Calculated properties

Task: estimate the PET-OMat-S (machine-learned potential) result for Ta2V3Co intermetallic (R-3m) (remark: without LO-TO splitting).
Answer: highest phonon wavenumber at q = 0 (without LO–TO splitting) 368 cm⁻¹